crystal & space group & case & functional & lattice parameter along the a axis [angstrom] & unit cell dimension c [angstrom] & average of the 6 shortest interatomic distances from the doping site [angstrom] & change in cell volume per atom [%] \\
\hline
lithium hexafluorotantalate & R$\bar{3}$ & Pb-on-Li substitution (Pb$_{\mathrm{Li}}$), sublattice concentration 1/4 & r²SCAN & 5.178 & 14.55 & 2.420 & 9.080 \\